Simulation summary

oxygen vacancy with incorporated sulfur near the interface of amorphous SiO2 on amorphous InGaZnO4, model 2, d_int = 1.7 Å (in a-SiO2, from interface #1)
functional: HISS
remark: one site in one model; a metastable level in HSE06; the same calculation in HSE06 missed its lab check
defect level (+2/+1) above EV of a-InGaZnO4: 2.57 eV
defect level (+1/0) above EV of a-InGaZnO4: 1.21 eV

an O vacancy near the interface of amorphous Al2O3 on amorphous InGaZnO4, 2.0 Å into the amorphous Al2O3 from interface 1
functional: HSE
remark: one site in one model; one charge is only metastable; a lower structure may be missing; this method missed its lab check
defect level (+2/+1) above EV of a-InGaZnO4: 3.46 eV
defect level (+2/0) above EV of a-InGaZnO4: 2.92 eV

oxygen-vacancy–hydrogen complex near the interface of an amorphous HfO2 film on amorphous InGaZnO4, d_int = 1.1 Å (in a-HfO2, from interface #1)
functional: TASK
remark: one site in one model; a metastable level in HSE06; the passivant doesn't stay bonded at the defect; includes a wider rearrangement of the stack; its depth differs with its charge; the same calculation in HSE06 missed its lab check
defect level (+2/+1) above EV of a-InGaZnO4: 1.26 eV